Simulation summary

ordered In0.5Al0.5P [P-4m2], substitutional lead on the indium site (Pb_In) | r2SCAN | QTAIM charge of the Pb atom with the defect in the +1 charge state 0.76 e | QTAIM charge of the Pb atom with the defect in the 0 charge state 0.71 e | QTAIM charge of the Pb atom with the defect in the -1 charge state 0.67 e
YAl3N4 [Cm], substitutional lead on the aluminum site (Pb_Al), ordered compound, not a random alloy, Wyckoff site 2a, 4 × N at d_avg = 1.96 Å | r2SCAN | QTAIM charge of the Pb atom with the defect in the +1 charge state 1.46 e | QTAIM charge of the Pb atom with the defect in the 0 charge state 1.09 e | QTAIM charge of the Pb atom with the defect in the -1 charge state 0.87 e | QTAIM charge of the Pb atom with the defect in the -2 charge state 0.38 e
2H-molybdenum(IV) selenide [P6_3/mmc], substitutional lead on the molybdenum site (Pb_Mo) | r2SCAN+rVV10 | QTAIM charge of the Pb atom with the defect in the +1 charge state 0.96 e | QTAIM charge of the Pb atom with the defect in the 0 charge state 0.96 e | QTAIM charge of the Pb atom with the defect in the -1 charge state 0.96 e | QTAIM charge of the Pb atom with the defect in the -2 charge state 0.94 e
silicon carbodiimide nitride [Aea2], substitutional lead on the carbon site (Pb_C) | r2SCAN | QTAIM charge of the Pb atom with the defect in the +1 charge state 1.30 e | QTAIM charge of the Pb atom with the defect in the 0 charge state 1.47 e | QTAIM charge of the Pb atom with the defect in the -1 charge state 1.17 e | QTAIM charge of the Pb atom with the defect in the -2 charge state 1.01 e | QTAIM charge of the Pb atom with the defect in the -3 charge state 0.92 e